{"formula": "amorphous form of InGaZnO4", "case": "Ga atom (bonded to 4 O; 3.05 Å from the defect) at an O vacancy holding one H (charge -1; as H on metal; the missing O was bonded to 3 In and 1 Ga; nearest metals Ga at 2.0 Å, Ga at 2.2 Å, In at 2.3 Å, In at 2.3 Å and In at 2.9 Å)", "xc": "LAK on r2SCAN geometries", "remark": "such values missed their lab check; a learned potential made the glass; metals trap two of the electrons, and in HSE06 such forms are almost never as stable as charge +1; includes a lasting rearrangement of the glass; the sign means little, as η is near 1", "NQCC C_Q for Ga-71 [MHz]": -11.6}